DFT-PBEsol run on diffusion of the pair of substitutional Cu and a vacancy on Si sites along the (110) twin boundary in MnP-type NiSi (remark: not checked against measurements) finished: E_seg relative to the same defect in bulk NiSi (negative = bound) = -1.41 eV